Computed values

Crystal & Symmetry & Functional & Correction by diffusion Monte Carlo to the cohesive energy [eV per atom] \\
\hline
beta-zirconium chloronitride & - & diffusion Monte Carlo on cohesion (with LDA's fixed nodes, against r²SCAN+rVV10) & -0.11 \\
MgBe2P2 & P-3m1 & diffusion Monte Carlo on cohesion (with LDA's fixed nodes, against r²SCAN) & -0.26 \\
beta-tellurium(VI) oxide & - & diffusion Monte Carlo on cohesion (with LDA's fixed nodes, against r²SCAN) & -0.38 \\
triclinic Li$_{4}$P$_{4}$O$_{8}$N$_{4}$H$_{4}$·4H$_{2}$O & P-1 & diffusion Monte Carlo on cohesion (with LDA's fixed nodes, against r²SCAN) & 0.03 \\
monoclinic Y2O3 & C2/m & diffusion Monte Carlo on cohesion (with LDA's fixed nodes, against r²SCAN) & 0.00 \\
trigonal Zr$_{2}$N$_{2}$S & P-3m1 & diffusion Monte Carlo on cohesion (with LDA's fixed nodes, against r²SCAN+rVV10) & -0.04 \\
Ca2Si & Fm-3m & diffusion Monte Carlo on cohesion (with LDA's fixed nodes, against r²SCAN) & -0.27 \\
monoclinic Li$_{6}$Zr$_{2}$O$_{7}$ & C2/c & diffusion Monte Carlo on cohesion (with LDA's fixed nodes, against r²SCAN) & 0.05 \\
monoclinic RbSb & P2$_{1}$/c & diffusion Monte Carlo on cohesion (with LDA's fixed nodes, against r²SCAN+rVV10) & -0.12 \\
Ca5Si2N6 & Cm & diffusion Monte Carlo on cohesion (with LDA's fixed nodes, against r²SCAN) & -0.08 \\
orthorhombic Ca$_{3}$PN & Pnma & diffusion Monte Carlo on cohesion (with LDA's fixed nodes, against r²SCAN+rVV10) & -0.51 \\
chalcopyrite magnesium silicon diphosphide & - & diffusion Monte Carlo on cohesion (with LDA's fixed nodes, against r²SCAN) & -0.04 \\
xenotime-type scandium orthoarsenate & - & diffusion Monte Carlo on cohesion (with LDA's fixed nodes, against r²SCAN+rVV10) & -0.15 \\
hexagonal LiBeSb & P6$_{3}$mc & diffusion Monte Carlo on cohesion (with LDA's fixed nodes, against r²SCAN) & -0.13 \\
3R-ZrCl2 & R3m & diffusion Monte Carlo on cohesion (with LDA's fixed nodes, against r²SCAN+rVV10) & -0.08 \\
cubic BaZrO3 & Pm-3m & diffusion Monte Carlo on cohesion (with LDA's fixed nodes, against r²SCAN) & 0.02 \\